Computed values

Task: estimate the DFT (r2SCAN) result for a sheet of ReSSe.
Answer: electronic density of states near the Fermi level (within about 0.2 eV) 1.102 states/eV per atom

Task: estimate the DFT (PBEsol) result for InGa2AlSe6 (R3) (+1.6% biaxial strain in the (0001) plane, other dimensions held).
Answer: mean nearest-neighbor separation 2.570 Å, shortest Se nearest-neighbour distance 2.549 Å and maximum distance from Se to its first-shell neighbors 2.864 Å

Q: What does DFT (PBEsol) give for a sheet of WTe2 (+2% biaxial strain in its plane)?
A: The IP is 4.8 eV.

Q: What does PET-OMat-S (machine-learned potential) give for orthorhombic In2Ga2P3Sb (Amm2)?
A: The lowest ω_opt(Γ) (< 0 if imaginary) is 36.95 cm^-1.

Task: estimate the PBE+U result for orthorhombic NaB2VO6 (Pmn21).
Answer: cell parameter a 7.359 Å, lattice parameter b 4.590 Å and unit-cell edge length c 8.077 Å

Q: What does DFT (PBEsol) give for orthorhombic SnGeTi2O8 (Pmmm) (uniaxially strained by -0.8% along [001])?
A: The maximum distance from Ge to its first-shell neighbors is 1.969 Å and the ⟨ε⊥⟩ is 0.085 %.

Task: estimate the HSE06@PBE result for orthorhombic InB5N6 (Amm2).
Answer: theoretical energy gap 1.9 eV

Q: What does GFN1-xTB (tight binding) give for tetragonal Ti4CN3 (P4/mmm) (uniaxially strained by +2% along [001])?
A: The atomic volume is 9 Å³ per atom.

Task: estimate the DFT (PBE) result for trigonal TaRu3N4 (P-3m1) (remark: doubtful).
Answer: highest spin magnetic moment among all atomic sites 0.223 μ_B

Task: estimate the GFN1-xTB (tight binding) result for monoclinic ScB7N8 (Cm) (uniaxially strained by +3% along [010], zero transverse strain).
Answer: E(ε) − E(0) 17.37 meV atom⁻¹ and stress along the uniaxial loading direction (positive for tension) 19.78 GPa

Task: estimate the DFT (PBEsol) result for Rb2VPAs (Immm).
Answer: cell parameter a 4.724 Å, lattice parameter b 4.884 Å, unit-cell edge length c 11.82 Å, ρ_calc 3.992 g/cc, mean nearest-neighbor separation 2.747 Å and shortest V nearest-neighbour distance 2.362 Å

Task: estimate the DFT (PBEsol) result for monoclinic GeSi2N4 (P21/m) (+1% equibiaxial strain in (010)).
Answer: cell parameter a 7.825 Å, lattice parameter b 2.952 Å, unit-cell edge length c 7.851 Å, ρ_calc 3.894 g/cc, mean nearest-neighbor separation 1.759 Å and shortest Si nearest-neighbour distance 1.744 Å

Q: What does DFT (PBEsol) give for hexagonal TiNbAlC (P-6m2)?
A: The atomic volume is 14 Å³ per atom.

Task: estimate the PET-OMat-S (machine-learned potential) result for monoclinic ordered Sc0.8Al0.2N (C2/m).
Answer: G_Hill 143.9 GPa, Young's modulus (Voigt–Reuss–Hill average) 347.7 GPa, VRH Poisson's ratio 0.208, longitudinal wave velocity of the polycrystalline aggregate 9.654 km/s, transverse acoustic velocity vT in polycrystalline form 5.860 km/s and Debye temperature (elastic) 867.5 K

Task: estimate the DFT (PBEsol) result for Sc2AlAs3 (P-6m2).
Answer: cell parameter a 3.781 Å, unit-cell edge length c 9.557 Å, ρ_calc 4.794 g/cc and mean nearest-neighbor separation 2.693 Å

Q: What does DFT (LDA) give for hexagonal MoSeTe (P63mc)?
A: The atomic volume is 22 Å³ per atom.

Q: What does RPBE give for cementite (iron carbide) (Pnma) (uniaxially strained by -1% along [001])?
A: The electronic density of states near the Fermi level (within about 0.4 eV) is 0.820 states/eV per atom, the DOS spin polarization near EF is -24.65 % and the highest spin magnetic moment among all atomic sites is 2.031 μ_B.

Task: estimate the DFT (PBE) result for orthorhombic ZrMoTi2Si4 (Pmmm).
Answer: electronic density of states near the Fermi level (within about 0.2 eV) 0.553 states/eV per atom

Q: What does HSE03 give for a two-dimensional (2D) nanosheet of ordered Mg0.5Zn0.5Br2 (in the unit cell of MgCdBr4)?
A: The theoretical energy gap is 4.6 eV.

Q: What does DFT (PBE) give for rhombohedral CdB2HfO6 (R-3) (6 GPa)?
A: The theoretical energy gap is 4.3 eV.

Task: estimate the DFT (PBE) result for Sn3As4 (P63/m).
Answer: formation energy from the elements 0.1 eV per atom

Q: What does DFT (PBEsol) give for triclinic Ba3SrMo4O16 (P1) (+0.75% equibiaxial strain in (010))?
A: The atomic volume is 16 Å³ per atom.

Q: What does DFT (r2SCAN) give for Si3GeN4SeO (P1) (+1.5% biaxial strain in the (100) plane)?
A: The effective mass of electrons is 0.45 m_0.

Task: estimate the DFT (r2SCAN) result for a two-dimensional (2D) nanosheet of molybdenum disulfide (MoS2).
Answer: electronic density of states near the Fermi level (within about 0.2 eV) 0.401 states/eV per atom